First-principles data

ScY₂Mg(110) slab [P4mm], 9.9 Å thick film by HISS (remark: doubtful: it includes the strain energy of another functional's geometry) -> surface energy γ 0.99 J m⁻²
rock-salt SnSe [Fm-3m], (001) surface, 14.9 Å film by MACE-MPA-0 (machine-learned potential) -> surface energy γ 0.18 J m⁻²